DFT results

Ni2AuAgIn4 [#10] / BEEF-vdW / DOS within ~0.2 eV of E_F: 0.448 states/eV per atom
CaPdP [#194] / DFT-HSE06 / DOS within ~0.2 eV of E_F: 0.363 states/eV per atom
Zr2Ru3CoSi2Ge [Amm2] / HSEsol / DOS within ~0.2 eV of E_F: 0.344 states/eV per atom
HfTi3WC5 [R3m] / vdW-DF-C09 / DOS within ~0.2 eV of E_F: 0.253 states/eV per atom
La4Co2ZnCd2 [#6], (001)-plane biaxial strain: +3%, cell clamped out of plane / DFT-PBEsol / DOS within ~0.2 eV of E_F: 0.856 states/eV per atom / strain energy E_s: 13.87 meV per atom / average in-plane stress (σ_xx + σ_yy)/2 (tensile > 0): 3.082 GPa
PSe2 [#166] / DFT-r2SCAN / DOS within ~0.2 eV of E_F: 0.437 states/eV per atom
ZrMo2Se4Te2 [#156] / DFT-HSE06 / DOS within ~0.2 eV of E_F: 0.193 states/eV per atom
RhCuAl2 [P4/mmm] / optB86b-vdW+SOC / DOS within ~0.2 eV of E_F: 0.294 states/eV per atom